Ni_4 on β-Si$_3$N$_4$(10-10) (4.5 NH$_2$ nm⁻² and 4.5 NH nm⁻²), lowest-energy structure found, unreacted with the surface by rev-vdW-DF2 (remark: the same calculation in r2SCAN+rVV10 missed its lab check; an atom lies within the surface; the program warned about an electronic state) → per-atom atomisation energy of the adsorbed cluster into gas-phase atoms, leaving the clean slab 2.97 eV